DFT results

Lu3GaAlN5 (I4mm), on the lattice of Sc3GaAlN5 by AM05 -> density of states within about 0.2 eV of the Fermi level 0.014 states/eV per atom
IrMoV2 (Fm-3m, cubic) by SG4 -> density of states within about 0.2 eV of the Fermi level 1.020 states/eV per atom
Sc2RhNi (P4/mmm) by LDA -> density of states within about 0.2 eV of the Fermi level 0.500 states/eV per atom, mean Fermi velocity 4.910 10⁵ m/s
Hg2Li2PSb (R3m, rhombohedral), lattice fixed to that of Li2Cd2PSb by PBEsol -> density of states within about 0.2 eV of the Fermi level 0.091 states/eV per atom
W3VN4 (Amm2, orthorhombic), lattice fixed to that of TaW3N4 by mBEEF -> density of states within about 0.2 eV of the Fermi level 0.534 states/eV per atom
Ru2WMg (P4/mmm, tetragonal) by MS-PBEl -> density of states within about 0.2 eV of the Fermi level 0.353 states/eV per atom, mean Fermi velocity 4.355 10⁵ m/s
KCsO2Cl (Cm, monoclinic), lattice fixed to that of CsRbO2Cl by PBEsol -> density of states within about 0.2 eV of the Fermi level 1.865 states/eV per atom
CuZrHf (P4/nmm, tetragonal) by HSE06 -> density of states within about 0.2 eV of the Fermi level 0.440 states/eV per atom
RhRuSrAs2 (I-4m2, tetragonal) by HSE06 -> density of states within about 0.2 eV of the Fermi level 0.273 states/eV per atom, shear modulus (Hill average) 42.18 GPa, Young's modulus (Hill average) 108.9 GPa, elastic constant C11 200.4 GPa, elastic constant C12 74.86 GPa, elastic constant C13 51.94 GPa
Au3Pd2In (P-6m2), on the lattice of Au3Ag2In by MS-PBEl -> density of states within about 0.2 eV of the Fermi level 0.453 states/eV per atom
AlCr2B (P63/mmc, hexagonal), uniaxial strain ∥ [11-20]: -0.8% by r²SCAN+rVV10 -> density of states within about 0.2 eV of the Fermi level 0.802 states/eV per atom, energy relative to the unstrained cell 0.628 meV/atom, uniaxial stress, positive in tension -2.066 GPa
Ru2BaP2 (I4/mmm, tetragonal) by TM -> density of states within about 0.2 eV of the Fermi level 0.325 states/eV per atom
Ga2MnCr3 (P4mm, tetragonal) by rSCAN -> density of states within about 0.2 eV of the Fermi level 0.677 states/eV per atom
Al2CuZnPd4 (Cmmm, orthorhombic) by PBEsol -> density of states within about 0.2 eV of the Fermi level 0.302 states/eV per atom
NbPt4 (I4/m) by MS1 -> density of states within about 0.2 eV of the Fermi level 1.021 states/eV per atom
SnHfS3Te (P3m1, trigonal) by rev-vdW-DF2 -> density of states within about 0.2 eV of the Fermi level 0.233 states/eV per atom
SnAlS2 (R-3m, rhombohedral) by LDA -> density of states within about 0.2 eV of the Fermi level 0.181 states/eV per atom, mean Fermi velocity 8.393 10⁵ m/s
Mo2Nb (Cmcm, orthorhombic), external pressure of 4 GPa by PBEsol -> density of states within about 0.2 eV of the Fermi level 0.511 states/eV per atom
AlTi2 (Cmcm, orthorhombic) by r²SCAN+D3(BJ) -> density of states within about 0.2 eV of the Fermi level 0.883 states/eV per atom
Sn2Pd3Mg2 (R3m, rhombohedral) by r2SCAN -> density of states within about 0.2 eV of the Fermi level 0.368 states/eV per atom
AlCuCoIr (F-43m, cubic) by r²SCAN+SOC -> density of states within about 0.2 eV of the Fermi level 0.578 states/eV per atom, largest spin moment on one atom 1.544 μB, largest orbital moment on one atom, in size 0.066 μB
SnHgSr (P63mc, hexagonal), uniaxial strain ∥ [0001]: -1% by rev-vdW-DF2 -> density of states within about 0.2 eV of the Fermi level 0.167 states/eV per atom
Al2Zn2MgBa (P-3m1, trigonal) by r2SCAN -> density of states within about 0.2 eV of the Fermi level 0.424 states/eV per atom, Drude plasma energy (mean over directions) 4.389 eV, Drude plasma energy (in the basal plane) 4.673 eV, Drude plasma energy (along c) 3.760 eV, resistivity times mean free path, ρλ (mean over directions) 16.65 10⁻¹⁶ Ω m², resistivity times mean free path, ρλ (in the basal plane) 15.21 10⁻¹⁶ Ω m²
CuAl2-type CuIn2, under +3% shear between [001] and [100] by HSE06 -> density of states within about 0.2 eV of the Fermi level 0.273 states/eV per atom, energy relative to the unstrained cell 2.010 meV/atom, shear stress 0.744 GPa